Benchmark for rock-salt TmP

Density
- calculated, DFT-r2SCAN: 7.66 g/cm³
- calculated, DFT-PBEsol: 7.84 g/cm³
- calculated, DFT-PBE: 7.64 g/cm³
- measured: 7.669 g/cm³ (X-ray)

Lattice constant a
- calculated, DFT-PBEsol: 5.533 Å
- measured: 5.573 Å (NaCl type)